First-principles data

amorphous SiO$_{2}$ with 4.1 OH/nm², reaction Ru(C6H6)(chd) → Ru(C6H6)* + chd (Ru(C6H6)(chd) = (benzene)(1,3-cyclohexadiene)ruthenium) at a full inhibitor layer of (dimethylamino)trimethylsilane (bound by SiMe3(NMe2) + H* → SiC3H9* + C2H7N; 2.8 per nm²), 1.45 nm² of surface per supercell / HSE06-D3(BJ)//r²SCAN+rVV10 (remark: not checked against measurements; a higher saddle may lie on the way; from a constrained structure, not a true saddle; one patch of a glass that a learned potential made; the constraint may raise the top; the slab has a lower form; the true top may be higher) / E$_{TS}$ − E(separated reactants) 4.07 eV / E$_{a}$ from the adsorbed state 4.75 eV / inhibitor-induced shift in transition-state energy (inhibited minus uninhibited surface, each at its best site) 3.35 eV